compound, symmetry, system, theory, remark, result
SrPbSn₂O₆, Pmm2, -, MACE-MPA-0 (machine-learned potential), without LO-TO splitting, top optical phonon 694 cm⁻¹
Pb2ZrTiO6, Pmm2, -, PBEsol, without LO-TO splitting, top optical phonon 714 cm⁻¹
In₂GaTe₂Se, Immm, "+3% uniaxial strain along [010], other dimensions held", r2SCAN, -, "density of states within about 0.2 eV of the Fermi level 0.347 states/eV per atom; energy relative to the unstrained cell 5.088 meV/atom; uniaxial stress, positive in tension 1.892 GPa"
FeZrN2Cl, F222, -, vdW-DF-C09, doubtful, density of states within about 0.4 eV of the Fermi level 0.450 states/eV per atom